Crystal  System  Method  Remark  Result
amorphous Si3N4 with 4.3 NH2 and 4.3 NH per nm²  reaction CF3COOH → O2CCF3* + H* (opening one of the surface's Si-N bonds), 1.16 nm² cell  optB88-vdW//r2SCAN+rVV10  not checked against measurements; its edge-sharing tetrahedra may be unusually reactive; one patch of a glass that a learned potential made; the slab has a lower form  reaction energy with the products still adsorbed, referenced to the separated reactants -1.53 eV
aluminum-doped Ga0.75Sc0.25N, hexagonal BN-like polymorph with planarity enforced, 8.33% cation-site doping  fully relaxed Ga32Sc12Al4N48 supercell, one special quasi-random structure  r²SCAN  -  lattice constant a 3.415 angstrom; c 4.558 angstrom
hydroxylated α-cristobalite SiO2(101) (single silanols, 4.9 OH/nm²)  band of the symmetric C-H stretch of CH3 bonded to O (3 modes per cell) at the reacting site after the step O-H* + Hf(OMe)4 → O-Hf(OMe)3* + MeOH, 1.6 nm² supercell  rev-vdW-DF2  not checked against measurements; the product may have lower forms  IR intensity per cell from the dynamic dipole normal to the surface 88 km/mol
Si substituting for Co at the coincidence interface of Si-terminated CoSi2(111) with Ta-terminated WC-type TaN(0001)  one antisite atom per 0.86 nm², matched at 7:12 surface cells, rotated by 10.9°, TaN strained by -2.2% and -2.2%  PBEsol  the same calculation in r2SCAN missed its lab check; an idealized interface, with no sites tried inside the TaN; the conductor would break within itself first  antisite-induced change in W_sep per atom, Rice–Wang thermodynamic model, antisite on the CoSi2 fracture surface (negative if embrittling) -0.82 eV
Mo at the bcc W Σ5 (210)[001] symmetric tilt GB  one segregated atom for every 0.90 nm² of boundary  PBEsol  only its sign in r2SCAN was checked against measurements  solute-induced change in the work of separation per solute atom in the Rice-Wang model, solute staying where cleavage leaves it (negative = embrittling) -0.25 eV
native cobalt oxide, modelled as wurtzite CoO(0001) with 5.7 bridging OH/nm²  HfCl4 adsorbed on a full inhibitor layer of acetic acid (bound by AcOH + OH* → C2H3O2* + H2O; 5.7 per nm²), 1.40 nm² surface unit cell  transition-state theory on HSE06-D3(BJ)//r2SCAN+rVV10  not checked against measurements; with estimated vibrations  log10(k_des/s⁻¹) for molecular desorption at 150 °C 11.9
a free-standing (111) film of 5 cation layers cut from non-polar orthorhombic (Pbcn) HfO2  indexed on a 4.9 × 5.7 × 5.2 Å cell, bare  LDA on r2SCAN+rVV10 geometries  not checked against measurements  E_surf (mean of both faces) 1.57 J m-2; energy with respect to the bulk monoclinic (P21/c) phase 656.9 meV per cation; E_rel of the parent crystal (reference: bulk monoclinic P21/c) 184.9 meV per cation; absolute vacuum-level difference between the two surfaces 0.00 eV
glassy Ga2O3  Ga atom (bonded to 4 O; 2.85 Å from the defect) at an O vacancy holding two H (charge +2; as one H on metal and a hydroxyl; the missing O was bonded to 4 Ga; nearest metals Ga at 1.8 Å, Ga at 2.1 Å, Ga at 2.2 Å, Ga at 2.4 Å and Ga at 3.3 Å)  LAK on r2SCAN geometries  such values missed their lab check; a learned potential made the glass  C_Q(⁷¹Ga) 12.4 MHz